Simulation summary

According to r²SCAN, one H sitting in an O vacancy of amorphous In-Mg oxide having In:Mg = 5:1 (site-averaged) (remark: a learned potential made the glass; not checked against measurements; in r2SCAN it would probably ionise first at some sites) has a minimum single-hop migration barrier of H among metal sites, q = +1 of 1.23 eV. At the r²SCAN level, interstitial chlorine in amorphous indium gallium oxide (In:Ga = 1:1) (site-averaged) (remark: a learned potential made the glass; not checked against measurements; a lower hop is often missed; one hop doesn't show how mobile it is) shows a lowest energy barrier for one Cl jump between sites at charge state -1 of 1.35 eV.